## DyZrP2 [R-3m], partner: Al(111), face: (0 0 1)
r2SCAN+rVV10 results
r2SCAN+rVV10 work of adhesion Wad with Al(111): 1.47 J/m2

## B4Hf3In [P-6m2], partner: Al(111)
r2SCAN+rVV10 results
r2SCAN+rVV10 work of adhesion Wad with Al(111): 3.65 J/m2
wetting ratio Wad/2γ with Al(111) (r²SCAN+rVV10): 1.66

## CaIn2 [P63/mmc], partner: Al(111), face: (1 1 0)
r2SCAN+rVV10 results
r2SCAN+rVV10 work of adhesion Wad with Al(111): 1.49 J/m2

## DyNiGe2 [Immm]
r2SCAN+rVV10 results
r2SCAN+rVV10 work of adhesion Wad with Al(111): 1.99 J/m2